NbSe2Cl2 (P-1)
functional: GW (G0W0 from PBE)
calculated lowest direct bandgap: 1.908 eV

MgYPt2, (110) film, about 7 Å thick
functional: HSE03+SOC
remark: doubtful
DOS within ~0.2 eV of E_F: 0.281 states/eV per atom

ordered In0.2Ga0.4Al0.4Sb (Cm), (0 1 0) face, 8.8 Å thin film
functional: r²SCAN
surface energy: 0.55 J/m²

Ni8Cu (I4/mmm), neutral Cu antisite on the Ni site (next to 2 Cu and 10 Ni), Ni-rich case, periodic cell with 27 atoms
functional: r²SCAN+rVV10
remark: doubtful: it includes the strain energy of another functional's geometry
defect formation enthalpy ΔH_f: -0.15 eV

ordered Hg0.4Zn0.3Cd0.3S0.6Te0.4 (Cm)
functional: PBEsol
energy relative to the composition-weighted average of Hg2Cd3S3Te2 and Hg2Zn3S3Te2 in their R3m forms: 0.827 meV/atom

Ba4Pd8As4Bi3Sb (Amm2)
functional: PET-OMat-S (machine-learned potential)
v_t (polycrystal): 1.878 km/s
Debye temperature from elastic constants: 215.4 K

KNa2P (Fm-3m), (1 1 0) face, 5.1 Å thin film
functional: HSE12s
calculated energy gap: 0.51 eV

Pd8Si2S (P-1)
functional: r²SCAN+D3(BJ)
DOS within ~0.4 eV of E_F: 0.392 states/eV per atom